{"formula": "N₂O* on p-cymene-precovered Ru(0001) (0.6 cymene/nm²)", "case": "1.59 nm² cell, cymene: p-cymene", "xc": "rev-vdW-DF2", "d_min(N–Ru), adsorbate N to surface Ru [angstrom]": 1.99, "d_min(O–Ru), adsorbate O to surface Ru [angstrom]": 2.09, "r(N–N) within the adsorbate [angstrom]": 1.38, "internal N-O bond length of the adsorbate [angstrom]": 1.38}